{"compound": "L21 Ru2FeSn", "method": "r2SCAN", "remark": "metallic, and in good metals electrons carry most of the heat", "bulk over shear modulus": 2.16, "longitudinal sound speed [km/s]": 5.79, "transverse sound speed [km/s]": 3.09, "mean sound speed [km/s]": 3.46, "Debye temperature [K]": 419, "minimum lattice thermal conductivity [W/(m K)]": 1.1}
{"compound": "β-lithium hexafluorotitanate(III)", "method": "r²SCAN+U", "bulk over shear modulus": 1.83, "longitudinal sound speed [km/s]": 5.60, "transverse sound speed [km/s]": 3.15, "mean sound speed [km/s]": 3.50, "Debye temperature [K]": 478, "minimum lattice thermal conductivity [W/(m K)]": 1.4}
{"compound": "DyZnTl", "space_group": "P63/mmc", "method": "r2SCAN", "remark": "metallic, and in good metals electrons carry most of the heat", "bulk over shear modulus": 1.51, "longitudinal sound speed [km/s]": 3.59, "transverse sound speed [km/s]": 2.13, "mean sound speed [km/s]": 2.36, "Debye temperature [K]": 248, "minimum lattice thermal conductivity [W/(m K)]": 0.55}
{"compound": "Y2NiZn3", "space_group": "Pmm2", "method": "r2SCAN", "remark": "metallic, and in good metals electrons carry most of the heat", "bulk over shear modulus": 2.80, "longitudinal sound speed [km/s]": 4.31, "transverse sound speed [km/s]": 2.12, "mean sound speed [km/s]": 2.38, "Debye temperature [K]": 265, "minimum lattice thermal conductivity [W/(m K)]": 0.66}
{"compound": "CuMgO2", "space_group": "P21/m", "method": "r2SCAN", "bulk over shear modulus": 1.58, "longitudinal sound speed [km/s]": 6.67, "transverse sound speed [km/s]": 3.91, "mean sound speed [km/s]": 4.33, "Debye temperature [K]": 601, "minimum lattice thermal conductivity [W/(m K)]": 1.7}
{"compound": "Y3Ni4In2", "space_group": "C2/m", "method": "r2SCAN", "remark": "metallic, and in good metals electrons carry most of the heat", "bulk over shear modulus": 2.78, "longitudinal sound speed [km/s]": 4.43, "transverse sound speed [km/s]": 2.19, "mean sound speed [km/s]": 2.45, "Debye temperature [K]": 272, "minimum lattice thermal conductivity [W/(m K)]": 0.68}
{"compound": "Sc4GeBiSe2", "space_group": "P2/m", "method": "r2SCAN", "remark": "metallic, and in good metals electrons carry most of the heat", "bulk over shear modulus": 1.59, "longitudinal sound speed [km/s]": 4.93, "transverse sound speed [km/s]": 2.88, "mean sound speed [km/s]": 3.20, "Debye temperature [K]": 338, "minimum lattice thermal conductivity [W/(m K)]": 0.75}
{"compound": "La2ZnTi3O10", "space_group": "I-4m2", "method": "r2SCAN", "bulk over shear modulus": 2.08, "longitudinal sound speed [km/s]": 6.75, "transverse sound speed [km/s]": 3.65, "mean sound speed [km/s]": 4.08, "Debye temperature [K]": 526, "minimum lattice thermal conductivity [W/(m K)]": 1.5}
{"compound": "Ni2Rh2Zn3", "space_group": "C2/m", "method": "r2SCAN", "remark": "metallic, and in good metals electrons carry most of the heat", "bulk over shear modulus": 3.35, "longitudinal sound speed [km/s]": 5.13, "transverse sound speed [km/s]": 2.37, "mean sound speed [km/s]": 2.67, "Debye temperature [K]": 342, "minimum lattice thermal conductivity [W/(m K)]": 1.0}
{"compound": "ScFeB4", "space_group": "Pbam", "method": "r2SCAN", "remark": "metallic, and in good metals electrons carry most of the heat", "bulk over shear modulus": 1.16, "longitudinal sound speed [km/s]": 10.5, "transverse sound speed [km/s]": 6.67, "mean sound speed [km/s]": 7.34, "Debye temperature [K]": 1068, "minimum lattice thermal conductivity [W/(m K)]": 3.2}
{"compound": "Hf5FeRu4", "space_group": "P4/mmm", "method": "r2SCAN", "remark": "metallic, and in good metals electrons carry most of the heat", "bulk over shear modulus": 1.92, "longitudinal sound speed [km/s]": 4.99, "transverse sound speed [km/s]": 2.77, "mean sound speed [km/s]": 3.08, "Debye temperature [K]": 360, "minimum lattice thermal conductivity [W/(m K)]": 0.90}
{"compound": "CsIn3", "space_group": "I-4m2", "method": "r2SCAN", "bulk over shear modulus": 1.59, "longitudinal sound speed [km/s]": 2.90, "transverse sound speed [km/s]": 1.70, "mean sound speed [km/s]": 1.88, "Debye temperature [K]": 170, "minimum lattice thermal conductivity [W/(m K)]": 0.32}
{"compound": "LiCa4B3N6", "space_group": "Im-3m", "method": "r2SCAN", "bulk over shear modulus": 1.74, "longitudinal sound speed [km/s]": 7.81, "transverse sound speed [km/s]": 4.45, "mean sound speed [km/s]": 4.95, "Debye temperature [K]": 632, "minimum lattice thermal conductivity [W/(m K)]": 1.7}
{"compound": "O3-sodium cobalt oxide", "space_group": "R-3m", "method": "r²SCAN+U", "bulk over shear modulus": 1.49, "longitudinal sound speed [km/s]": 7.70, "transverse sound speed [km/s]": 4.58, "mean sound speed [km/s]": 5.07, "Debye temperature [K]": 718, "minimum lattice thermal conductivity [W/(m K)]": 2.1}
{"compound": "Sr3GeBr2", "space_group": "Immm", "method": "r²SCAN+rVV10", "bulk over shear modulus": 1.64, "longitudinal sound speed [km/s]": 3.50, "transverse sound speed [km/s]": 2.03, "mean sound speed [km/s]": 2.25, "Debye temperature [K]": 209, "minimum lattice thermal conductivity [W/(m K)]": 0.41}
{"compound": "V7P4", "space_group": "C2/m", "method": "r2SCAN", "remark": "metallic, and in good metals electrons carry most of the heat", "bulk over shear modulus": 1.70, "longitudinal sound speed [km/s]": 8.12, "transverse sound speed [km/s]": 4.66, "mean sound speed [km/s]": 5.18, "Debye temperature [K]": 662, "minimum lattice thermal conductivity [W/(m K)]": 1.8}